First-principles data

r2SCAN with semicore states predicts that an O atom (bonded to 3 In and 1 Ga at 1.93 to 2.41 Å) in amorphous In-Ga oxide (In:Ga = 2:1) (defect-free, quenched sample 4) (remark: such values missed their lab check; a learned potential made the glass) has a nuclear quadrupole coupling constant C_Q of ¹⁷O of -2.68 MHz.

LAK on r2SCAN geometries gives an O atom (bonded to 3 In at 2.05 to 2.15 Å) in amorphous In2O3 (defect-free, quenched sample 6) (remark: such values missed their lab check; a learned potential made the glass) a nuclear quadrupole coupling constant C_Q of ¹⁷O of 4.58 MHz.

LAK on r2SCAN geometries gives an O atom (bonded to 2 In and 1 Ga at 1.80 to 2.09 Å) in amorphous indium gallium zinc oxide with an atomic ratio of In:Ga:Zn = 3:1:1 (quenched sample no. 5, free of defects) (remark: such values missed their lab check; a learned potential made the glass) a nuclear quadrupole coupling constant C_Q of ¹⁷O of 4.14 MHz.

LAK on r2SCAN geometries predicts that an O atom (neighbours Zn at 1.92 Å (which has 4 O), In at 2.04 Å (5 O), In at 2.13 Å (6 O); 3.05 Å from the defect) at an O vacancy holding one H (charge -1; as H on metal; the missing O was bonded to 3 In and 1 Zn; nearest metals In at 1.8 Å, In at 2.3 Å, Zn at 2.7 Å, In at 3.7 Å and In at 3.8 Å) in non-crystalline In-Zn oxide of metal composition In:Zn = 2:1 (remark: such values missed their lab check; a learned potential made the glass; it may ionize in a larger cell; metals trap two of the electrons, and in HSE06 such forms are almost never as stable as charge +1) has a nuclear quadrupole coupling constant C_Q of ¹⁷O of 3.26 MHz and an EFG tensor asymmetry of 0.60.

r2SCAN with semicore states gives an O atom (bonded to 2 In and 2 Zn at 2.04 to 2.22 Å) in non-crystalline In-Zn oxide of metal composition In:Zn = 1:1 (quenched sample no. 5, free of defects) (remark: such values missed their lab check; a learned potential made the glass) a nuclear quadrupole coupling constant C_Q of ¹⁷O of 1.71 MHz.

LAK on r2SCAN geometries predicts that an O atom (bonded to 2 In and 2 Zn; 2.91 Å from the defect) at an O vacancy holding two H (charge +2; as one H on metal and a hydroxyl; the missing O was bonded to 2 In, 1 Ga and 1 Zn; nearest metals In at 2.2 Å, Zn at 2.2 Å, In at 2.3 Å, Ga at 2.3 Å and In at 3.4 Å) in amorphous indium gallium zinc oxide with an atomic ratio of In:Ga:Zn = 5:1:3 (remark: such values missed their lab check; a learned potential made the glass) has a nuclear quadrupole coupling constant C_Q of ¹⁷O of -2.05 MHz.

r²SCAN gives an O atom (bonded to 4 In; 3.13 Å from the defect) at interstitial H (charge -1; as H on metal; nearest metals In at 1.8 Å, In at 1.9 Å, In at 2.1 Å, Zn at 3.1 Å and In at 3.4 Å) in non-crystalline In-Zn oxide of metal composition In:Zn = 5:1 (remark: such values missed their lab check; a learned potential made the glass; the structure isn't a minimum in HSE06; usually not the lowest form at this charge) a nuclear quadrupole coupling constant C_Q of ¹⁷O of 2.44 MHz and an EFG tensor asymmetry of 0.60.

LAK on r2SCAN geometries gives an O atom (bonded to 1 In and 2 Ga; 3.69 Å from the defect) at an O vacancy holding one H (charge -1; as H on metal; the missing O was bonded to 1 In and 2 Ga; nearest metals Ga at 1.8 Å, In at 2.1 Å, Ga at 2.1 Å, Ga at 3.4 Å and Ga at 3.6 Å) in non-crystalline In-Ga oxide of metal composition In:Ga = 1:5 (remark: such values missed their lab check; a learned potential made the glass; metals trap two of the electrons, and in HSE06 such forms are almost never as stable as charge +1) a nuclear quadrupole coupling constant C_Q of ¹⁷O of 4.37 MHz.

HSE06 on r2SCAN geometries gives an O atom (bonded to 3 Ga; 3.01 Å from the defect) at an O vacancy holding one H (charge -1; as H on metal; the missing O was bonded to 3 Ga; nearest metals Ga at 1.4 Å, Ga at 1.7 Å, Ga at 2.1 Å, Ga at 3.1 Å and Ga at 3.5 Å) in amorphous-phase Ga₂O₃ (remark: such values missed their lab check; a learned potential made the glass; metals trap two of the electrons) a nuclear quadrupole coupling constant C_Q of ¹⁷O of 4.36 MHz.

LAK on r2SCAN geometries predicts that an O atom (bonded to 4 Zn; 2.93 Å from the defect) at interstitial H (charge -1; as a hydroxyl; nearest metals Zn at 2.3 Å, Zn at 2.3 Å, Zn at 2.6 Å, In at 2.6 Å and In at 2.6 Å) in non-crystalline In-Zn oxide of metal composition In:Zn = 1:5 (remark: such values missed their lab check; a learned potential made the glass; metals trap two of the electrons, and in HSE06 such forms are almost never as stable as charge +1; the sign means little, as η is near 1) has a nuclear quadrupole coupling constant C_Q of ¹⁷O of -1.89 MHz.

r²SCAN predicts that an O atom (bonded to 1 Ga and 2 Zn; 2.79 Å from the defect) at interstitial H (charge -1; as a hydroxyl; nearest metals Ga at 2.4 Å, Zn at 2.4 Å, Zn at 2.8 Å, Zn at 3.0 Å and Zn at 3.1 Å) in non-crystalline Ga-Zn oxide of metal composition Ga:Zn = 1:5 (remark: such values missed their lab check; a learned potential made the glass; metals trap two of the electrons, and in HSE06 such forms are almost never as stable as charge +1; includes a lasting rearrangement of the glass) has a nuclear quadrupole coupling constant C_Q of ¹⁷O of 5.35 MHz and an EFG tensor asymmetry of 0.54.

r²SCAN predicts that an O atom (bonded to 2 In and 1 Ga; 3.97 Å from the defect) at interstitial H (charge +1; as a hydroxyl; nearest metals Ga at 2.5 Å, In at 2.6 Å, Ga at 2.6 Å, In at 2.7 Å and In at 2.9 Å) in amorphous In-Ga oxide (In:Ga = 1:2) (remark: such values missed their lab check; a learned potential made the glass) has a nuclear quadrupole coupling constant C_Q of ¹⁷O of 3.53 MHz and an EFG tensor asymmetry of 0.74.